First-principles data

| Crystal | Symmetry | System | Functional | Remark | Configuration-coordinate difference ΔQ between the q = 0 and q = -1 equilibrium geometries [amu^½ Å] | max. atomic displacement, 0/-1 [Å] |
|---|---|---|---|---|---|---|
| C | Fd-3m | Rh on C's site, net spin 1 μB at charge 0 and 0 μB at charge -1 | HSE | the spin is unsure | 2.23 | 0.19 |